Computed values

Crystal & Symmetry & Method & Remark & Magnetic moment [μB/atom] \\
\hline
Np3Zr2Si4 & P2_1/c & r²SCAN & - & 1.60 \\
Li3Ba2TaN4 & C2/c & r²SCAN & - & 0.00 \\
Th3Cu4Sn2 & P-3m1 & r²SCAN & - & 0.00 \\
β-gallium oxide hydroxide & Pmn2_1 & HSE & - & 0.00 \\
MnWI5 & Cmme & r²SCAN+U+rVV10 & - & 0.00 \\
ZrO2 & I4/m & GGA-PBE & - & 0.00 \\
Ca3YMn3O9 & P1 & r²SCAN+U & - & 0.75 \\
LiDyS2 & P63mc & vdW-DF3-opt2 & 4f moments left out & 0.00 \\
PbI2 & I4/mmm & GGA-PBE & - & 0.00 \\
PbCO3 (lead(II) carbonate) & P2_12_12_1 & r²SCAN & - & 0.00 \\
TlYSe2 & P-3m1 & HSE & - & 0.00 \\
Y4MgS7 & Cm & r²SCAN & - & 0.00 \\
KTlO2 & R-3m & r²SCAN+rVV10 & - & 0.00 \\
NaGaTi2O6 & Pmm2 & r²SCAN & - & 0.00 \\
TiTcO4 & Cmmm & r²SCAN+U & - & 0.00 \\
Li2CuGaAs2 & I-42d & r²SCAN & - & 0.00 \\